Calculated properties

Ti4CO5 (C2/m), (100) slab, 12.2 Å slab by HISS → work function 3.1 eV
Mo2N3 (Cm), (010) slab, 8.5 Å slab by DFT-r2SCAN → work function 4.2 eV